Calculated properties

r2SCAN+rVV10 run on NH2/NH-terminated β-Si3N4(0001) (6.0 NH2/nm², 6.0 NH/nm²), etch step (*N)2(*NH)Si(OH) + HF(g) → (*N)2(*NH)SiF + H2O(g) (HF replacing OH), periodic slab with a lateral area of 1.50 nm² (remark: charges from the smooth valence density) finished: net Bader charge on the Si atom involved in the reaction at the transition state = 3.10 e, net Bader charge on the O atom involved in the reaction at the transition state = -1.36 e, net Bader charge on the F atom involved in the reaction at the transition state = -0.88 e, net Bader charge on the H atom involved in the reaction at the transition state = 0.68 e
r2SCAN+rVV10 run on amorphous SiO2 with 4.1 OH/nm², reaction C2H5O* + H2 → EtOH + H* at a full inhibitor layer of ethanol (bound by EtOH + OH* → C2H5O* + H2O; 3.4 per nm²), lateral cell area: 1.45 nm² (remark: one patch of a glass that a learned potential made; the saddle covers only part of the step; the slab has a lower form) finished: net Bader charge of the reacting Si atom at the TS = 3.30 e, net Bader charge of the reacting O atom at the TS = -1.30 e